DFT results

cubic Mo [Im$\bar{3}$m, No. 229], atomic hydrogen adsorbed on the (110) surface, unreconstructed, with the step along [1-11], on the vicinal (5 4 -1) surface with terraces 11.5 Å wide, one H per 8.1 Å of step, with H at the step, bonded to 2 Mo of the step's edge and 1 Mo of the terrace | RPBE on rescaled PBEsol geometries (remark: not checked against measurements) | E − E(most stable terrace site) 0.04 eV
Cu [Fm-3m], adsorbed atomic N on the (111) surface, unreconstructed, with the B step (close-packed, with a triangular microfacet), on the vicinal (332) surface with terraces 11.7 Å wide, one N per 7.6 Å of step, with N at the step, bonded to 1 Cu of the step's edge, 1 Cu of the terrace and 2 Cu of the step's foot | PBEsol (remark: not checked against measurements) | E − E(most stable terrace site) -0.18 eV
hexagonal Ru [P6$_{3}$/mmc, No. 194], atomic fluorine adsorbed on the (0001) surface, unreconstructed, with the B step (close-packed, with a triangular microfacet), on the vicinal (01-19) surface with terraces 10.5 Å wide on average, between A and B steps in turn, one F per 8.1 Å of step, with F in the terrace's middle, in an hcp hollow, bonded to 3 Ru of the terrace | RPBE on rescaled PBEsol geometries (remark: not checked against measurements) | E − E(most stable terrace site) 0.11 eV
Ag [Fm-3m], adsorbed atomic S on the (111) surface, unreconstructed, with the B step (close-packed, with a triangular microfacet), on the vicinal (332) surface with terraces 13.2 Å wide, one S per 8.6 Å of step, with S at the step, bonded to 1 Ag of the step's foot, 2 Ag of the step's edge and 2 Ag of the terrace | PBEsol (remark: not checked against measurements) | E − E(most stable terrace site) -0.23 eV